DFT results

[rev-vdW-DF2] Ti2C (Fd-3m) (remark: not checked against measurements): formation energy = -0.70 eV per atom
[rev-vdW-DF2] MnP-type RuP (remark: not checked against measurements; has imaginary modes): formation energy (from solid Ru and black phosphorus) = -0.55 eV per atom
[RPBE//rev-vdW-DF2] orthorhombic SiP (Cmc2_1) (remark: not checked against measurements): formation energy (from solid Si and black phosphorus) = -0.18 eV per atom
[r2SCAN+rVV10//rev-vdW-DF2] HfBr3 (P63/mcm) (remark: not checked against measurements; has imaginary modes; open d shells are described poorly without a U): formation energy (from solid Hf and Br₂ gas) = -1.72 eV per atom